r2SCAN+rVV10 run on CuInSe₂(101) with an Ag₂ZnSnS₄(103) overlayer finished: work of separation = 0.727 J/m², shortest distance across = 2.22 Å, interface dipole = 0.407 eV
r2SCAN+rVV10 run on PtCoO₂(0001) with an YSb(100) overlayer, lattice match 2 finished: work of separation = 3.91 J/m², shortest distance across = 2.53 Å, contact potential = -1.22 eV
r2SCAN+rVV10 run on NaLuS₂(0001) with a CaF₂(111) overlayer finished: work of separation = 0.472 J/m², shortest distance across = 2.41 Å, interface dipole = 1.15 eV
r2SCAN+rVV10 run on La₃TaO₇(110) with a trigonal La₂O₃(0001) overlayer finished: work of separation = 1.20 J/m², shortest distance across = 2.24 Å, interface dipole = 1.29 eV
r2SCAN+rVV10 run on HfSe₃(001) with a MgGeN₂(010) overlayer finished: work of separation = 0.360 J/m², shortest distance across = 2.89 Å, interface dipole = 0.354 eV
r2SCAN+rVV10 run on Sc₃InN(100) with a Mo₃Ge(100) overlayer finished: work of separation = 2.88 J/m², shortest distance across = 2.20 Å, contact potential = 0.708 eV
r2SCAN+rVV10 run on P-3m1 Ta2C(0001) on I-42d CuGaSe2(101) (remark: this method failed a lab check: work of separation) finished: work of separation = 2.74 J/m²
r2SCAN+rVV10 run on GaAs(110) with a BaCl₂(100) overlayer, lattice match 3 finished: work of separation = 0.439 J/m², shortest distance across = 2.43 Å, interface dipole = -0.917 eV
r2SCAN+rVV10 run on CdTe(110) with an AgScO₂(011̄2) overlayer, lattice match 2 finished: work of separation = 0.670 J/m², shortest distance across = 2.35 Å, interface dipole = -0.824 eV
r2SCAN+rVV10 run on ZnSe(100) with a MnPt(001) overlayer (remark: this method failed a lab check: work of separation) finished: work of separation = 1.64 J/m²
r2SCAN+rVV10 run on BaSnO₃(100) with an orthorhombic BaTiO₃(100) overlayer finished: work of separation = 2.83 J/m², shortest distance across = 2.07 Å, interface dipole = -2.55 eV
r2SCAN+rVV10 run on α-W(110) with a Ta₂AlC(0001) overlayer finished: work of separation = 5.91 J/m², shortest distance across = 2.64 Å, contact potential = 0.0995 eV
r2SCAN+rVV10 run on I4/mmm In(101) on I4/mmm HfH2(101) finished: work of separation = 1.85 J/m², shortest distance across = 2.77 Å, contact potential = 0.180 eV
r2SCAN+rVV10 run on Co₂FeGa(110) with a Fe(110) overlayer finished: work of separation = 5.50 J/m², shortest distance across = 2.41 Å, contact potential = 0.339 eV
r2SCAN+rVV10 run on ZnIn₂Te₄(100) with a LiI(100) overlayer finished: work of separation = 0.177 J/m², shortest distance across = 3.01 Å, interface dipole = 0.0323 eV
r2SCAN+rVV10 run on Pnma BaSi2O5(100) on P42/n Ag4SiO4(101) finished: work of separation = 1.04 J/m², shortest distance across = 2.20 Å, interface dipole = -2.40 eV